DFT results

Q: What does DFT (LDA) give for a two-dimensional structure of rhombohedral germanium(II) selenide (layer number N = 1)?
A: The electron effective mass m* is 0.32 m_0.

Task: estimate the DFT-r2SCAN result for In1 Lu1 O8 Ta2 (space group P2, monoclinic).
Answer: electron effective mass m* 1.90 m_0

Task: estimate the DFT-PBEsol result for Cd4 Mg1 Se3 Te2 (space group R3m, rhombohedral) (remark: doubtful: the gap is so narrow that the bands may be inverted).
Answer: electron effective mass m* 0.06 m_0

Task: estimate the GLLB-SC result for a two-dimensional structure of orthorhombic germanium(II) sulfide (2 layers thick).
Answer: electron effective mass m* 0.40 m_0

Task: estimate the r²SCAN+D3(BJ) result for a sheet of Hf2ZrTiN4Br4 (space group Fmm2) (1 layer).
Answer: electron effective mass m* 0.38 m_0

Task: estimate the DFT (LDA) result for a sheet of WS2 (space group P63/mmc) (2 layers).
Answer: electron effective mass m* 0.59 m_0

Task: estimate the DFT-r2SCAN result for Cd1 Ge1 S4 Zn1 (space group Imma, orthorhombic).
Answer: electron effective mass m* 0.18 m_0

Task: estimate the DFT-r2SCAN result for TaNbAs2O10 (space group P4mm).
Answer: electron effective mass m* 0.49 m_0

Task: estimate the DFT-PBEsol result for HfZrO4 (space group P-4m2).
Answer: electron effective mass m* 0.81 m_0

Task: estimate the DFT-PBEsol result for Li4 S3 Se1 (space group P3m1, trigonal).
Answer: electron effective mass m* 0.43 m_0

Task: estimate the DFT-r2SCAN result for a two-dimensional structure of O4 Sn3 Zn1.
Answer: electron effective mass m* 0.79 m_0

Q: What does DFT (LDA) give for Bi1 S1 Sb1 Te2 (space group R3m, rhombohedral)?
A: The electron effective mass m* is 0.25 m_0.

Q: What does DFT (LDA) give for LuBiAl2O6 (space group R3)?
A: The electron effective mass m* is 0.45 m_0.

Task: estimate the r²SCAN+rVV10 result for a two-dimensional structure of S1 Sb4 Se3 Te2 (space group Cm, monoclinic) (2 layers thick) (remark: doubtful).
Answer: electron effective mass m* 0.14 m_0

Q: What does DFT-PBE give for In1 O3 Sc1 (space group R3c, rhombohedral)?
A: The electron effective mass m* is 0.40 m_0.

Q: What does AM05 give for Ag1 Cs2 F6 Na1 (space group I4/mmm, tetragonal)?
A: The electron effective mass m* is 3.34 m_0.

Q: What does r²SCAN+D3(BJ) give for InAl2N3 (space group Cmc21)?
A: The electron effective mass m* is 0.28 m_0.

Q: What does DFT-PBEsol give for Al3 Ga1 S2 Se1 Te1 (space group P1, triclinic) (remark: doubtful)?
A: The electron effective mass m* is 0.43 m_0.

Q: What does DFT-PBE give for Ge2 N8 Si3 Zr1 (space group Pm, monoclinic)?
A: The electron effective mass m* is 0.46 m_0.

Q: What does r²SCAN+rVV10 give for lithium selenate (space group P2_1/c, monoclinic)?
A: The electron effective mass m* is 0.72 m_0.

Q: What does SCAN give for Ag1 Li2 Sb1 (space group Cmcm, orthorhombic)?
A: The electron effective mass m* is 0.28 m_0.

Q: What does rev-vdW-DF2 give for NiTiCl6 (space group R3) (remark: doubtful)?
A: The electron effective mass m* is 5.09 m_0.

Task: estimate the non-SCC DFTB+LJ (tight binding) result for a two-dimensional structure of boron nitride (space group P-6m2, hexagonal) (2 layers thick).
Answer: electron effective mass m* 0.53 m_0

Q: What does PBEsol+D3(BJ) give for a two-dimensional structure of bismuth tellurium iodide (space group P3m1, trigonal) (2 layers thick)?
A: The electron effective mass m* is 0.28 m_0.

Q: What does LAK give for rucklidgeite (PbBi2Te4)?
A: The electron effective mass m* is 0.16 m_0.

Task: estimate the GLLB-SC result for Hf1 S3 Se1 Zr1 (space group Pm, monoclinic) (remark: doubtful).
Answer: electron effective mass m* 0.62 m_0

Q: What does r²SCAN+rVV10 give for S2 Se4 Sn3 (space group Cm, monoclinic)?
A: The electron effective mass m* is 0.35 m_0.

Q: What does DFT-PBEsol give for Ag1 Co2 Na1 O4 (space group P-1, triclinic) (remark: doubtful: it relaxed to a cell whose proportions differ from the given one's by over 8%)?
A: The electron effective mass m* is 0.69 m_0.

Task: estimate the revPBE+D3(BJ) result for Al1 Ge1 K1 O4 (space group P6_3, hexagonal).
Answer: electron effective mass m* 0.48 m_0

Task: estimate the SCAN result for Ge1 N4 O2 Si3 (space group P1, triclinic).
Answer: electron effective mass m* 0.49 m_0

Task: estimate the PBEsol+D3(BJ) result for Bi4 Ca8 O1 S1 (space group Cmmm, orthorhombic).
Answer: electron effective mass m* 0.20 m_0

Task: estimate the SCAN result for Bi4 Cd1 O12 Zn1 (space group Pm, monoclinic) (remark: doubtful: the gap is so narrow that the bands may be inverted).
Answer: electron effective mass m* 0.35 m_0